First-principles data

[r2SCAN+D3(BJ)] (10-10)-oriented IrCu3 surface (space group No. 194), 9.0-Å-thick slab: electron work function = 4.90 eV
[HSE03] Ru3Ir2NiAl2, (110)-cut slab, thickness ≈ 8 Å, indices referred to the ordered cell: electron work function = 5.07 eV
[r2SCAN] IrB3 (space group No. 187), neutral B vacancy (V(B)) (6-fold site), 72-atom supercell: average outward relaxation of the first-neighbor shell around the defect = 0.002 Å, largest host-atom relaxation distance = 0.103 Å
[vdW-DF-C09] CsTaCl6 (space group C2/m) (remark: doubtful: it relaxed to a cell whose proportions differ from the given one's by over 8%): effective mass of electrons = 1.20 m_0
[r2SCAN] Sr4CaCdP2Bi2 (space group No. 123): K0 = 36 GPa
[LDA] (100)-oriented Ti2CoIn surface (space group No. 12), 18.5-Å-thick slab (remark: doubtful: it includes the strain energy of another functional's geometry): surface energy γ = 1.89 J/m²
[HISS+SOC] Hf2PtS3Se3, two-dimensional structure: ionization potential = 6.39 eV
[PBEsol] (110)-oriented PtNi8 surface (space group No. 139), 10.6-Å-thick slab: electron work function = 5.05 eV
[vdW-DF3-opt1] IrRuPt8Ni2Si8 (space group No. 6): electronic density of states near the Fermi level (within about 0.4 eV) = 0.417 states/eV per atom
[PBEsol] Pt8Cu (space group No. 139): elastic constant C33 = 357.2 GPa, elastic constant C44 = 108.0 GPa, νH = 0.358
[PBEsol] (11-20)-oriented Au2SnSb surface (space group No. 160), 6.2-Å-thick slab: electron work function = 4.53 eV
[HSE06] Ga6P2As3Sb (space group No. 25): calculated widest DOS gap near the Fermi level EF = 1.152 eV, calculated HOMO-LUMO gap = 1.152 eV
[HSE06] LiGaMn2O6 (space group No. 146), neutral Li vacancy (V(Li)), 40 atoms per supercell, pure elements as reference (remark: doubtful: it includes the strain energy of another functional's geometry): ΔEf = 6.14 eV
[LDA] SnPtS2Se2 (space group No. 8), two-dimensional structure, 2-layer (remark: doubtful): E_vac − E_CBM = 4.81 eV
[BEEF-vdW] FeF2 (space group No. 60) (remark: not the ground state): net magnetic moment μ = 1.33 μB/atom; vs measured: FeF2 (amorphous): saturation moment per atom = 1.3 μB (film, approximate; saturated at high field, below 21 K, magnetization)
[PBEsol] MgMnGe (space group P4/nmm), (100) surface, 7.7 Å film: surface energy γ = 1.52 J/m²